Ca5Sb3 [P63/mcm]
functional: LDA
DOS within ~0.4 eV of EF: 0.339 states/eV per atom

Pd4BaB(001) slab [Pnma], thickness t = 17.9 Å
functional: r2SCAN
vacuum work function: 2.86 eV

CuAg12Au3 [P4/mmm], lead incorporated on the silver sublattice (PbAg) (site 1 of 5), sublattice concentration 1/24
functional: PBEsol
substitutional energy: 0.42 eV

Bi3Te2Se2(110) slab [C2/m], thickness t = 8.3 Å
functional: HSE06
calculated direct gap Eg,dir: 0.304 eV

In8As7Sb [P-4m2], neutral antimony-on-arsenic antisite defect (SbAs) (site 3 of 3), 32-atom cell, chemical potentials of the pure elements
functional: PBEsol
formation energy E_f: 0.33 eV

RhKCs2F6(110) slab [Fm-3m], thickness t = 6.4 Å
functional: HSE06
calculated bandgap energy: 4.39 eV

RhLaBa2O6 [Fm-3m]
functional: PBEsol+DMFT
largest long-lived d-shell local moment in the paramagnetic state: 1.429 μ_B
instantaneous d-shell moment (maximum over sites): 1.913 μ_B

TlInF3 [C2/m], (010) surface, 8.7 Å film
functional: r2SCAN
electron affinity χ: 3.14 eV

ZnCdTe2 [Pmc21]
functional: GW (G0W0 from r2SCAN)
calculated bandgap energy: 2.01 eV

1T-platinum disulfide, lead incorporated on the platinum sublattice (PbPt), sublattice concentration 1/9
functional: RS-DDH
calculated largest gap near EF: 1.161 eV
calculated ε(lowest unoccupied) − ε(highest occupied): 1.161 eV
experimental value: undoped PtS2 (P-3m1): band gap 0.95 eV (layer-type structure)

Ni6Co3Fe2Mn [P2/m], neutral iron-on-cobalt antisite defect (FeCo) (next to 4 Co, 2 Fe, 2 Mn and 4 Ni), 24-site supercell
functional: HSE06
remark: doubtful: the run may have ended in a false, metastable or unconverged electronic or spin state
DOS within ~0.4 eV of EF: 0.229 states/eV per atom
spin polarization near the Fermi level: -12.91 %
total spin magnetic moment of the cell: 41.25 μ_B

Ir8BaP4(110) slab [I4/m], thickness t = 7.3 Å
functional: HSEsol
vacuum work function: 5.38 eV

Sc4Ni2GaGe4 [C2/m], (110) surface, 3.8 Å film
functional: HSE12s
remark: doubtful: it includes the strain energy of another functional's geometry
surface energy per unit area: 1.75 J/m2

Sn2SrAs2(11-20) slab [R-3m], thickness t = 6.3 Å
functional: HISS+SOC
ionization potential (IP): 4.27 eV

La2InGa [P4/mmm], (110) surface, 10.7 Å film
functional: HSE06
DOS within ~0.2 eV of EF: 0.598 states/eV per atom

Nb5S4 [I4/m]
functional: PET-MAD-S 1.6 (machine-learned potential)
remark: without LO-TO splitting
ω_max(Γ): 364 cm⁻¹

LuLiC2O6 [R-3], titanium incorporated on the lutetium sublattice (TiLu), sublattice concentration 1/4
functional: MVS
total spin magnetic moment of the cell: 0.996 μ_B
maximum spin magnetic moment on a single atom: 0.898 μ_B

MgLa2Co2 [C2/m]
functional: HSE06
DOS within ~0.2 eV of EF: 0.372 states/eV per atom

AlPtTi [P63/mmc], cadmium incorporated on the aluminum sublattice (CdAl), sublattice concentration 1/12
functional: PBEsol+DMFT
largest long-lived d-shell local moment in the paramagnetic state: 0.222 μ_B
instantaneous d-shell moment (maximum over sites): 1.638 μ_B

Ti2Zr3Mg [P4/mmm]
functional: SevenNet-l3i5 (machine-learned potential)
bulk elastic modulus: 89 GPa

Ni2TeSe3 [R-3m], freestanding sheet, 2L
functional: optPBE-vdW
vacuum work function: 5.08 eV

Nb8As3P5 [Pmm2]
functional: PET-MAD-S 1.6 (machine-learned potential)
GH: 95.45 GPa
Young's modulus (Voigt–Reuss–Hill average): 240.1 GPa
polycrystalline Poisson's ratio ν (Hill average): 0.258

B2 GaCo [Pm-3m], palladium incorporated on the cobalt sublattice (PdCo), sublattice concentration 1/16
functional: r2SCAN
length of lattice vector a: 2.871 Å
average bond length at the dopant site (8 nearest neighbors): 2.565 Å

PbB2O3F2 [P31m], sheet, 1 layer
functional: PBEsol
calculated bandgap energy: 4.02 eV